Computed values

With HSE06, we obtain for orthorhombic B2 O9 Sb4 (P21212) a static dielectric constant ε0 of 13.9.
With r2SCAN+U, we obtain for triclinic Ga1 O4 V1 (P-1) a static dielectric constant ε0 of 10.2.